DFT results

ωB97X-D3(BJ) run on pre-reactive complex for the protonolysis reaction MoO2Br2 + CH3OH → MoO2(CH3O)Br + HBr in the gas phase, singlet state finished: H-Br distance (bond that the reaction forms) = 2.65 Å, H-Br Mayer bond order (bond that the reaction forms) = 0.00
r²SCAN ΔSCF on r²SCAN+rVV10 geometries run on pristine Ru(0001), Ti atom (in I3Ti; bonded to 3 I, and to 3 Ru of the surface) of reacted TiI4 (split into I3Ti (on Ru) and I (on Ru)), 0.99 nm⁻² coverage (remark: its lab check passed, but had no case like this; its calibration, in a metal, may not carry over; other products may be lower; less sure for a transition metal in a compound) finished: core-level Ti 2p3/2 binding energy (from the Fermi level, calibrated to one measured line) = 454.11 eV
vdW-DF2 run on Pt(MeCp)Me3 adsorbed on bare θ-TaN(0001), ending in Ta, molecular adsorption, coverage 1.12 nm⁻² (remark: partly dissociated, with a bond stretched by over 18%; the surface is metastable, as it has a lower form; at best metastable, as a reacted form is lower in r2SCAN+rVV10) finished: shortest bond from adsorbate C to surface Ta = 2.16 Å
r²SCAN-D4//rev-vdW-DF2 run on solid C3H9B3Cl3N3 (SMILES CN1B(Cl)N(C)B(Cl)N(C)B1Cl), molecular crystal, sp. gr. P-1, Z(primitive) = 4 (remark: the same calculation in rev-vdW-DF2 missed its lab check on differences between like compounds) finished: static sublimation energy (no vibrations) = 89.3 kJ/mol, sublimation enthalpy at 298 K = 84.9 kJ/mol, D4 dispersion part of the static sublimation energy = 55.6 kJ/mol
DD-r²SCAN run on anatase TiO2, Mg_Ti-v_O, most stable geometry for each charge state (remark: not checked against measurements) finished: relaxation volume (charge 0) = 4.5 Å³, slope of the formation energy with tensile biaxial strain in the (001) plane (charge 0) = -49 meV/%, slope of the formation energy with tensile strain under uniaxial stress along [100] (charge 0, minimum over orientations) = -58 meV/%, slope of the formation energy with tensile strain under uniaxial stress along [100] (charge 0, maximum over orientations) = 19 meV/%
r²SCAN run on α-Al2O3 in R-3c, Os on Al's site, net spin 1 μB at charge 0 and 0 μB at charge -1 (remark: such values missed their lab check) finished: emission width at 0 K (electron capture at charge 0) = 0.67 eV, emission width at 0 K (hole capture at charge -1) = 0.70 eV
RPBE on rescaled rev-vdW-DF2 geometries run on B in place of one Ti atom 4.2 Å below the Si-terminated C49-TiSi2(021) surface, axes a < c < b, B relaxes off the site (remark: the same calculation in rev-vdW-DF2 missed its lab check on pure metals; the real surface would probably be partly covered by its own adatoms; metastable, as a structure with a displaced host atom lies lower; reference state: a host atom moved far off its site) finished: segregation energy (from the like site 4.5 Å deep, negative if this site is favored) = 0.29 eV
HSE06 + one-dimensional multiphonon theory run on 4H-SiC, Fe_i, M_tot = 0 μ_B at q = +2, M_tot = 1 μ_B at q = +1, metastable state at q = +1 (remark: a lower electronic state was found; from an extrapolated curve; other routes probably dominate; such values missed their lab check badly, and real capture can be far faster) finished: direct multiphonon capture cross-section at 300 K (electron capture at charge +2) = 3.7e-21 cm², direct multiphonon capture cross-section at 150 K (electron capture at charge +2) = 3.6e-21 cm², direct multiphonon capture cross-section at 450 K (electron capture at charge +2) = 8.8e-21 cm², direct multiphonon capture coefficient at 300 K (electron capture at charge +2) = 7.4e-14 cm³/s, activation energy of the capture cross-section near 300 K (electron capture at charge +2) = 0.03 eV
r²SCAN with spin–orbit coupling run on Ag3BO3 in R32, no. 155, r2SCAN-relaxed structure (remark: the lattice has imaginary phonons at 295 K in one or more functionals) finished: mean Fermi velocity = 3.59 ×10⁵ m/s
r²SCAN+rVV10 + transition-state theory with a kT/h prefactor run on a C dangling bond (backed by three Si) near the interface of SiO2 on the polar faces of 4H-SiC, 0.8 Å into the 4H-SiC from interface 2, the C face, (000-1), of 4H-SiC against SiO2, total charge 0, reaction: C-H + H2O → C-OH + H2 (remark: one path at one site in one model; not checked against measurements) finished: log10 of the zero-point-corrected forward rate per second (at 125 °C) = -37.4, log10 of the zero-point-corrected forward rate per second (at 400 °C) = -16.6, log10 of the zero-point-corrected reverse rate per second (at 125 °C) = -10.6, log10 of the zero-point-corrected reverse rate per second (at 400 °C) = -0.8
LAK on r²SCAN geometries run on amorphous In-Ga-Zn oxide (In:Ga:Zn = 4:1:1), O atom (neighbours Ga at 1.86 Å (which has 4 O), Zn at 2.14 Å (5 O), In at 2.24 Å (5 O), In at 2.27 Å (5 O); 3.03 Å from the defect) at an O vacancy (charge +1; the missing O was bonded to 3 In; nearest metals In at 1.8 Å, In at 2.3 Å, In at 2.7 Å, In at 3.8 Å and In at 3.9 Å) (remark: not checked against measurements; a learned potential made the glass; it may ionize in a larger cell; this form is never the stable one in HSE06) finished: isotropic ¹⁷O hyperfine coupling = -82.0 MHz, principal ¹⁷O hyperfine value (smallest in size) = -72.0 MHz, principal ¹⁷O hyperfine value (middle in size) = -72.0 MHz, principal ¹⁷O hyperfine value (largest in size) = -102 MHz
ωB97X-D3(BJ) run on gaseous Re(OH)4, name: tetrahydroxorhenium finished: zero-point energy = 1.494 eV